DFT results

According to PBEsol, FePt2Mn (No. 12) has a density of states N(E) averaged over approximately E_F ± 0.4 eV of 1.007 states/eV per atom, an electron spin polarization in an energy window around E_F of -10.93 %, a maximum zone-centre vibrational frequency of the computational cell of 253.5 cm⁻¹ and a largest single-site spin moment (m_max) of 3.347 μB.
At the r²SCAN level, GdTmIn (No. 194) shows a density of states N(E) averaged over approximately E_F ± 0.4 eV of 1.639 states/eV per atom, an electron spin polarization in an energy window around E_F of -34.22 % and a largest single-site spin moment (m_max) of 6.919 μB.
According to LDA, Ta2CO (No. 123) has a density of states N(E) averaged over approximately E_F ± 0.4 eV of 0.484 states/eV per atom.
At the r2SCAN+SOC level, Zr2TeS (Pmc21) shows a density of states N(E) averaged over approximately E_F ± 0.4 eV of 0.406 states/eV per atom.